Task: estimate the a search for hops corrected in HSE06 (with a learned potential, which alone relaxed some or all structures) result for Mg3MnO4 (R-3m) (ion: Mg, by: vacancy, directions: 1) (remark: here with no correction for the supercell's size).
Answer: migration barrier for Mg by vacancies along the easiest path, by HSE06 1.91 eV